revPBE run on HfSiO4 [I41/amd], (110) surface, 4.7 Å film (remark: doubtful: it includes the strain energy of another functional's geometry) finished: surface energy = 1.10 J m⁻²
PBEsol run on C2 Ge2 Mg2 S1 Se1 [Fmm2, No. 42] finished: conduction-band effective mass = 0.35 m₀
PET-OMAD-S (machine-learned potential) run on Nb1 Si2 Ti1 [Cmmm, No. 65] finished: formation energy per atom = -0.50 eV/atom
PBE run on As2 Co1 Li2 Mn1(001) surface [P-4m2, No. 115], 18.7 Å film (remark: doubtful) finished: work function = 2.84 eV